First-principles data

- Au4InSb (P2/c), neutral In-on-Au antisite (site 2 of 2), 24-atom cell, from the pure elements: PET-OMAD-S (machine-learned potential) energy of formation -0.01 eV
- Co2NiAgAl4 (Cmmm), neutral Al-on-Ni antisite, 32-atom cell, from the pure elements: DFT-LDA (remark: doubtful: it includes the strain energy of another functional's geometry) energy of formation 1.62 eV
- SiSn (Fmmm), neutral Li_i center, 48-atom supercell, Si-rich conditions: HSE06 hybrid DFT (remark: doubtful: it includes the strain energy of another functional's geometry) energy of formation -0.14 eV
- Al7P2As5 (Cm), neutral V_As center (site 3 of 5), supercell size: 42 atoms, reference: pure elements: DFT-LDA (remark: doubtful: it includes the strain energy of another functional's geometry) energy of formation 4.23 eV
- GdRu3B2 (P6/mmm), neutral V_Gd center, supercell size: 36 atoms, reference: pure elements: DFT (PBEsol) energy of formation 4.35 eV
- Hf3WAl8 (Cm), neutral Hf vacancy (next to 12 Al, 1 Hf and 3 W), 36-atom cell, from the pure elements: DFT (PBEsol) energy of formation 2.62 eV
- Ga4Al3As7 (R3), neutral Al_i center, supercell size: 42 atoms, reference: pure elements: HSE06 hybrid DFT (remark: doubtful: it includes the strain energy of another functional's geometry) energy of formation 4.06 eV
- Ga3PAsSb (P1), neutral V_P center (site 1 of 2), supercell size: 24 atoms, reference: pure elements: DFT-LDA (remark: doubtful: it includes the strain energy of another functional's geometry) energy of formation 3.11 eV
- Pt5S4Se3Te3 (P1), neutral S-on-Se antisite (site 3 of 3), 30-atom cell, from the pure elements: PET-MAD-S 1.6 (machine-learned potential) (remark: doubtful: it includes the strain energy of another functional's geometry) energy of formation -0.05 eV
- Ta5Ru6Cu (Immm), neutral Ta vacancy (site 1 of 3), 24-atom cell, from the pure elements: DFT (PBEsol) energy of formation 2.28 eV
- La8Bi4SbTe3 (R-3m), neutral V_Bi center (site 2 of 2), supercell size: 32 atoms, reference: pure elements: DFT (PBEsol) energy of formation 3.29 eV
- Sn3Ge9Si2 (P1), neutral V_Si center (site 2 of 2), supercell size: 28 atoms, reference: pure elements: DFT (PBEsol) energy of formation 1.42 eV
- KCr4O8 (I4/m), neutral N_i center, supercell size: 26 atoms, reference: pure elements: r2SCAN+rVV10 (remark: doubtful: it includes the strain energy of another functional's geometry) energy of formation 3.84 eV
- Cs3TeO4F (P-43m), neutral F_i center, supercell size: 36 atoms, reference: pure elements: HSE06 hybrid DFT energy of formation -1.15 eV
- CaLaBi6 (P4/mmm), neutral V_Bi center (next to 8 Bi, 2 Ca and 2 La), supercell size: 32 atoms, reference: pure elements: SevenNet-0 (machine-learned potential) energy of formation 0.20 eV
- MgAg3Ga3 (R-3), neutral Mg_i center, supercell size: 28 atoms, reference: pure elements: r2SCAN meta-GGA energy of formation -0.69 eV